Calculated properties

1. a-InGaZnO$_4$ (low density, 4.75 g/cc), Zn atom (bonded to 4 O; 1.97 Å from the defect) at an O vacancy (charge +2; the missing O was bonded to 1 In, 1 Ga and 1 Zn; nearest metals Zn at 2.0 Å, In at 2.3 Å, Ga at 2.9 Å, Zn at 3.2 Å and Ga at 3.3 Å): r2SCAN meta-GGA (remark: such values missed their lab check; a learned potential made the glass) C_Q (e²qQ/h) of ⁶⁷Zn 26.3 MHz, EFG asymmetry parameter η 0.47